First-principles data

PBEsol run on 4-atom cobalt cluster on the (111) surface of rhodium, most stable cluster geometry obtained, surface reaction not included (remark: the same calculation in r2SCAN+rVV10 missed its lab check) finished: per-atom dissociation energy of the supported cluster into isolated adatoms = 0.52 eV, E_detach (one atom to an isolated adatom) = 0.66 eV, energy per atom relative to the bulk metal = 0.89 eV, energy released per atom on forming the adsorbed cluster from free gas-phase atoms (positive if exothermic) = 4.93 eV, dissociation energy into adsorbed 2-atom and 2-atom clusters = 1.26 eV
rev-vdW-DF2 run on Al_3 on bare Ge(100)-p(2×2) with tilted (buckled) dimers, most stable cluster geometry obtained, surface reaction not included (remark: the same calculation in r2SCAN+rVV10 missed its lab check; may include a change of the surface itself) finished: per-atom dissociation energy of the supported cluster into isolated adatoms = 0.54 eV, E_detach (one atom to an isolated adatom) = 0.36 eV, energy per atom relative to the bulk metal = 0.18 eV, energy released per atom on forming the adsorbed cluster from free gas-phase atoms (positive if exothermic) = 3.17 eV
r2SCAN+rVV10 run on a 2-atom Mo cluster on hydroxylated monoclinic HfO2(-111), with 2.3 terminal OH and 2.3 bridging OH per nm², lowest form found, unreacted with the surface (remark: this method missed its lab check) finished: per-atom dissociation energy of the supported cluster into isolated adatoms = 1.20 eV, E_detach (one atom to an isolated adatom) = 2.39 eV, energy per atom relative to the bulk metal = 3.47 eV, energy released per atom on forming the adsorbed cluster from free gas-phase atoms (positive if exothermic) = 2.52 eV
rev-vdW-DF2 run on Ta_5 on single-layer WSe2, most stable cluster geometry obtained, surface reaction not included (remark: the same calculation in r2SCAN+rVV10 missed its lab check; rests on an intact structure that is metastable against reacting with the surface) finished: per-atom dissociation energy of the supported cluster into isolated adatoms = 3.42 eV, E_detach (one atom to an isolated adatom) = 4.41 eV, energy per atom relative to the bulk metal = 3.01 eV, energy released per atom on forming the adsorbed cluster from free gas-phase atoms (positive if exothermic) = 5.25 eV, dissociation energy into adsorbed 3-atom and 2-atom clusters = 6.15 eV
rev-vdW-DF2 run on adsorbed iridium cluster of 2 atoms on clean AlN(10-10), most stable cluster geometry obtained, surface reaction not included (remark: the same calculation in r2SCAN+rVV10 missed its lab check) finished: per-atom dissociation energy of the supported cluster into isolated adatoms = 1.05 eV, E_detach (one atom to an isolated adatom) = 2.11 eV, energy per atom relative to the bulk metal = 2.61 eV, energy released per atom on forming the adsorbed cluster from free gas-phase atoms (positive if exothermic) = 5.10 eV
PBEsol run on Sb_5 on low-temperature (α) cristobalite SiO2(101), 4.9 F·nm⁻², most stable cluster geometry obtained, surface reaction not included (remark: the same calculation in r2SCAN+rVV10 missed its lab check) finished: per-atom dissociation energy of the supported cluster into isolated adatoms = 2.45 eV, E_detach (one atom to an isolated adatom) = 1.81 eV, energy released per atom on forming the adsorbed cluster from free gas-phase atoms (positive if exothermic) = 2.48 eV, dissociation energy into adsorbed 3-atom and 2-atom clusters = 2.66 eV
r2SCAN+rVV10 run on adsorbed titanium cluster of 2 atoms on clean MgO(100), most stable cluster geometry obtained, surface reaction not included (remark: this method missed its lab check) finished: per-atom dissociation energy of the supported cluster into isolated adatoms = 0.63 eV, E_detach (one atom to an isolated adatom) = 1.25 eV, energy per atom relative to the bulk metal = 2.72 eV, energy released per atom on forming the adsorbed cluster from free gas-phase atoms (positive if exothermic) = 2.16 eV
PBEsol run on Ag3 on S-deficient monolayer MoS2 (freestanding, one S vacancy per 16 top S sites), most stable cluster geometry obtained, surface reaction not included (remark: the same calculation in r2SCAN+rVV10 missed its lab check; each separated part has a vacancy of its own) finished: per-atom dissociation energy of the supported cluster into isolated adatoms = -0.44 eV, E_detach (one atom to an isolated adatom) = 0.06 eV
RPBE run on a 4-atom Pt cluster on Ag(111), lowest form found, unreacted with the surface (remark: the same calculation in r2SCAN+rVV10 missed its lab check; rests on an intact structure that is metastable against reacting with the surface) finished: per-atom dissociation energy of the supported cluster into isolated adatoms = 0.56 eV, E_detach (one atom to an isolated adatom) = 0.79 eV, energy per atom relative to the bulk metal = 1.08 eV, energy released per atom on forming the adsorbed cluster from free gas-phase atoms (positive if exothermic) = 3.75 eV, dissociation energy into adsorbed 2-atom and 2-atom clusters = 1.15 eV
HSE06+D3(BJ)//r2SCAN+rVV10 run on Cu2 supported on H-capped Si(110), with a single H atom per top-layer Si atom, most stable cluster geometry obtained, surface reaction not included (remark: the same calculation in r2SCAN+rVV10 missed its lab check; rests on an intact structure that is metastable against reacting with the surface) finished: per-atom dissociation energy of the supported cluster into isolated adatoms = 0.34 eV, E_detach (one atom to an isolated adatom) = 0.69 eV, energy released per atom on forming the adsorbed cluster from free gas-phase atoms (positive if exothermic) = 1.63 eV
PBEsol run on a 3-atom Mn cluster on bare TiN(100), lowest form found, unreacted with the surface (remark: the same calculation in r2SCAN+rVV10 missed its lab check; its magnetic state differs between methods) finished: per-atom dissociation energy of the supported cluster into isolated adatoms = 0.77 eV, E_detach (one atom to an isolated adatom) = 1.03 eV, energy released per atom on forming the adsorbed cluster from free gas-phase atoms (positive if exothermic) = 2.62 eV
r2SCAN+rVV10 run on 4-atom ruthenium cluster on the (110) surface of tungsten, most stable cluster geometry obtained, surface reaction not included (remark: this method missed its lab check) finished: per-atom dissociation energy of the supported cluster into isolated adatoms = 0.04 eV, E_detach (one atom to an isolated adatom) = 0.11 eV, energy per atom relative to the bulk metal = 0.02 eV, energy released per atom on forming the adsorbed cluster from free gas-phase atoms (positive if exothermic) = 6.65 eV, dissociation energy into adsorbed 2-atom and 2-atom clusters = 0.44 eV